{"formula": "bare β-Si3N4(10-10)", "case": "C atom (in C6H6N; bonded to H and 2 C; one of 4 alike) of reacted aniline (split into C6H6N (on Si) and H (on N)), coverage 0.76 per nm²", "xc": "r2SCAN on r2SCAN+rVV10 geometries", "remark": "other products may be lower; less sure, as electrons probably drifted into a level that the hole pulls down", "Q_Bader of C (final state, incl. core-hole charge) [e]": -1.24, "adsorbate's uptake of Bader electrons in response to core ionisation (overstates the charge transfer)": 0.23}
{"formula": "bare Ge(100) slab with p(2×2) dimer buckling", "case": "C atom (in C4H10Al; bonded to 2 H, C and Al; one of 2 alike) of reacted AlEt3 (split into C4H10Al (on Ge) and C2H5 (on Ge)), coverage 0.78 per nm²", "xc": "r2SCAN on r2SCAN+rVV10 geometries", "remark": "other products may be lower", "ground-state Bader charge of C [e]": -0.65, "Q_Bader of C (final state, incl. core-hole charge) [e]": -1.35, "adsorbate's uptake of Bader electrons in response to core ionisation (overstates the charge transfer)": 0.22}
{"formula": "4H-SiC", "sg": "P63mc", "case": "As on Si's site next to Sc on Si's site, 4H polytype, charge 0, on the Si site with 4 C at 1.89 to 1.90 Å and the Si site with 4 C at 1.88 to 1.89 Å, atom: C with 2 Si at 1.85 Å, 1 As at 1.88 Å and 1 Sc at 2.17 Å, 1.9 Å from the defect", "xc": "r2SCAN meta-GGA", "ground-state Bader charge of C [e]": -2.14, "Δq_Bader(C) relative to the pristine bulk [e]": 0.59}
{"formula": "low-cristobalite SiO2 (101) facet terminated by single silanols at 4.9/nm²", "case": "C atom (bonded to H, 2 C and Sc; C-C 1.42 to 1.43 Å, C-Sc 2.44 Å) of intact adsorbed Sc(MeCp)3, coverage 0.61 per nm²", "xc": "r2SCAN on r2SCAN+rVV10 geometries", "remark": "partly dissociated, with a bond stretched by over 18%", "ground-state Bader charge of C [e]": -0.28, "Q_Bader of C (final state, incl. core-hole charge) [e]": -1.32, "adsorbate's uptake of Bader electrons in response to core ionisation (overstates the charge transfer)": 0.07}
{"formula": "clean TiN(100) slab", "case": "C atom (bonded to 3 H and Si) of intact adsorbed SiMeCl3, coverage 0.86 per nm²", "xc": "r2SCAN on r2SCAN+rVV10 geometries", "remark": "at best metastable, as a reacted form is lower", "ground-state Bader charge of C [e]": -0.81, "Q_Bader of C (final state, incl. core-hole charge) [e]": -1.44, "adsorbate's uptake of Bader electrons in response to core ionisation (overstates the charge transfer)": 0.49}
{"formula": "OH-terminated m-HfO2(-111) (terminal OH: 2.3 nm⁻², bridging OH: 2.3 nm⁻²)", "case": "C atom (in C3H7AlO; bonded to 3 H and C; one of 2 alike) of the adsorbed product of the step O-H* + O-AlMe(OiPr)* → (O)2Al(OiPr)* + CH4 (earlier: AlMe2(OiPr) monomer binds at O-H and loses Me as CH4), coverage 0.76 per nm²", "xc": "r2SCAN on r2SCAN+rVV10 geometries", "remark": "the product may have lower forms", "ground-state Bader charge of C [e]": 0.06, "Q_Bader of C (final state, incl. core-hole charge) [e]": -1.08, "adsorbate's uptake of Bader electrons in response to core ionisation (overstates the charge transfer)": 0.10, "peak-to-peak variation of the initial-state carbon 1s shift among like atoms [eV]": 0.16}
{"formula": "clean Co(0001) surface", "case": "C atom (bonded to H and 2 C, and to Co of the surface) of intact adsorbed MgCp2, coverage 1.19 per nm²", "xc": "r2SCAN on r2SCAN+rVV10 geometries", "remark": "partly dissociated, with a bond stretched by over 18%; at best metastable, as a reacted form is lower", "ground-state Bader charge of C [e]": -0.24, "Q_Bader of C (final state, incl. core-hole charge) [e]": -1.23, "adsorbate's uptake of Bader electrons in response to core ionisation (overstates the charge transfer)": 0.65}
{"formula": "bare, unpassivated (101) surface of the anatase polymorph of TiO2", "case": "C atom (bonded to 3 H and N; one of 2 alike) of intact adsorbed HNMe2, coverage 0.86 per nm²", "xc": "r2SCAN on r2SCAN+rVV10 geometries", "ground-state Bader charge of C [e]": 0.37, "Q_Bader of C (final state, incl. core-hole charge) [e]": -0.79, "adsorbate's uptake of Bader electrons in response to core ionisation (overstates the charge transfer)": 0.12}
{"formula": "hydroxylated (-111) surface of monoclinic ZrO2 with 4.5 bridging OH groups per nm²", "case": "C atom (bonded to 2 N, and to Zr of the surface) of intact adsorbed 1,3-dimethylimidazol-2-ylidene, coverage 0.75 per nm²", "xc": "r2SCAN on r2SCAN+rVV10 geometries", "remark": "a bond of the surface opens", "ground-state Bader charge of C [e]": 0.73, "Q_Bader of C (final state, incl. core-hole charge) [e]": -0.09, "adsorbate's uptake of Bader electrons in response to core ionisation (overstates the charge transfer)": 0.18}
{"formula": "bare Rh(111)", "case": "C atom (in C2H5N; bonded to 3 H and N) of the adsorbed product of the step NMe2* → MeN=CH2* + H* (earlier: NMe2 is adsorbed alone), coverage 1.01 per nm²", "xc": "r2SCAN on r2SCAN+rVV10 geometries", "remark": "the product may have lower forms", "ground-state Bader charge of C [e]": 0.43, "Q_Bader of C (final state, incl. core-hole charge) [e]": -0.74, "adsorbate's uptake of Bader electrons in response to core ionisation (overstates the charge transfer)": 0.60}
{"formula": "clean Al(111) surface", "case": "C atom (bonded to 3 H and C; one of 2 alike) of intact adsorbed iPrOH, coverage 0.91 per nm²", "xc": "r2SCAN on r2SCAN+rVV10 geometries", "ground-state Bader charge of C [e]": -0.03}
{"formula": "clean (100) facet of the cubic polymorph of TaN (distorted structure)", "case": "C atom (bonded to H, 2 C and Ru; one of 6 alike) of intact adsorbed Ru(EtCp)2, coverage 0.65 per nm²", "xc": "r2SCAN on r2SCAN+rVV10 geometries", "remark": "the thin slab distorts; the surface is metastable, as it has a lower form; a lower magnetic state wasn't used; partly dissociated, with a bond stretched by over 18%; a bond of the surface opens; a charge-transfer final state, so the main line may lie higher", "Q_Bader of C (final state, incl. core-hole charge) [e]": -1.26, "adsorbate's uptake of Bader electrons in response to core ionisation (overstates the charge transfer)": 0.72}
{"formula": "amorphous Al2O3 with 7.2 OH per nm²", "case": "C atom (bonded to 3 H and C; one of 8 alike) of intact adsorbed Ti(OiPr)4, coverage 0.45 per nm²", "xc": "r2SCAN on r2SCAN+rVV10 geometries", "remark": "one small patch, and a learned potential made the glass; the surface is metastable, as it has a lower form; a bond of the surface opens", "ground-state Bader charge of C [e]": 0.07, "Q_Bader of C (final state, incl. core-hole charge) [e]": -1.10, "adsorbate's uptake of Bader electrons in response to core ionisation (overstates the charge transfer)": 0.08, "peak-to-peak variation of the initial-state carbon 1s shift among like atoms [eV]": 0.61}
{"formula": "Si2N2O", "sg": "Cmc21", "case": "C on N's site next to N on O's site, charge +2, atom: C with 1 N at 1.34 Å and 2 Si at 1.80 to 1.92 Å, part of the defect", "xc": "r2SCAN meta-GGA", "ground-state Bader charge of C [e]": -0.57}
{"formula": "hydroxylated MgO(111), with 13.1 bridging OH per nm²", "case": "C atom (bonded to 3 H and In; one of 3 alike) of intact adsorbed InMe3, coverage 1.09 per nm²", "xc": "r2SCAN on r2SCAN+rVV10 geometries", "ground-state Bader charge of C [e]": -0.37, "Q_Bader of C (final state, incl. core-hole charge) [e]": -1.19, "adsorbate's uptake of Bader electrons in response to core ionisation (overstates the charge transfer)": 0.10, "peak-to-peak variation of the initial-state carbon 1s shift among like atoms [eV]": 0.13}
{"formula": "clean Cu(111) surface", "case": "C atom (bonded to O and Ru, and to Cu of the surface; one of 2 alike) of intact adsorbed tricarbonyl(1,3-cyclohexadiene)ruthenium, coverage 1.14 per nm²", "xc": "r2SCAN on r2SCAN+rVV10 geometries", "remark": "partly dissociated, with a bond stretched by over 18%; at best metastable, as a reacted form is lower", "Q_Bader of C (final state, incl. core-hole charge) [e]": 0.16, "adsorbate's uptake of Bader electrons in response to core ionisation (overstates the charge transfer)": 0.96, "peak-to-peak variation of the initial-state carbon 1s shift among like atoms [eV]": 0.06}
{"formula": "clean AlN(10-10) slab", "case": "C atom (bonded to H and 2 C; 3.5 Å above the adsorbate-free surface's top heavy atom) of adsorbed Pt(MeCp)Me3 (with a ligand detached from its metal), coverage 1.08 per nm²", "xc": "r2SCAN on r2SCAN+rVV10 geometries", "remark": "partly dissociated, with a bond stretched by over 18%", "ground-state Bader charge of C [e]": -0.03, "Q_Bader of C (final state, incl. core-hole charge) [e]": -1.23, "adsorbate's uptake of Bader electrons in response to core ionisation (overstates the charge transfer)": 0.21}
{"formula": "hydroxylated bixbyite In2O3(111), with 3.4 bridging OH per nm²", "case": "C atom (in C5H5Mg; bonded to H, 2 C and Mg; one of 5 alike) of the adsorbed product of the step O-H* + MgCp2 → O-Mg(C5H5)* + CpH, coverage 0.56 per nm²", "xc": "r2SCAN on r2SCAN+rVV10 geometries", "remark": "the product may have lower forms", "ground-state Bader charge of C [e]": -0.19, "Q_Bader of C (final state, incl. core-hole charge) [e]": -1.29, "adsorbate's uptake of Bader electrons in response to core ionisation (overstates the charge transfer)": 0.08, "peak-to-peak variation of the initial-state carbon 1s shift among like atoms [eV]": 0.19}
{"formula": "amorphous InGaZnO4 with 6.9 OH per nm²", "case": "C atom (bonded to N and 3 C; C-N 1.47 Å, C-C 1.53 Å) of intact adsorbed SiH2(NHtBu)2, coverage 0.43 per nm²", "xc": "r2SCAN on r2SCAN+rVV10 geometries", "remark": "one small patch, and a learned potential made the glass; the surface is metastable, as it has a lower form; a bond of the surface opens", "ground-state Bader charge of C [e]": 0.45, "Q_Bader of C (final state, incl. core-hole charge) [e]": -0.69, "adsorbate's uptake of Bader electrons in response to core ionisation (overstates the charge transfer)": 0.11}
{"formula": "clean Ir(111) surface", "case": "C atom (in C5H7O2; bonded to 3 H and C; one of 2 alike) of the adsorbed product of the step Cu(acac)2 → Cu(acac)* + acac*, coverage 0.98 per nm²", "xc": "r2SCAN on r2SCAN+rVV10 geometries", "remark": "the product may have lower forms", "ground-state Bader charge of C [e]": -0.05, "Q_Bader of C (final state, incl. core-hole charge) [e]": -1.14, "adsorbate's uptake of Bader electrons in response to core ionisation (overstates the charge transfer)": 0.61}
{"formula": "Ti2AlN", "sg": "P63/mmc", "case": "C migration by the interstitial mechanism, at rest C takes a site of N and pushes that atom out, at the highest saddle for diffusion within the (001) plane, C next to 3 Al and 2 Ti", "xc": "r2SCAN meta-GGA", "Bader charge on C [e]": -2.41, "C Bader volume [Å3]": 17.1}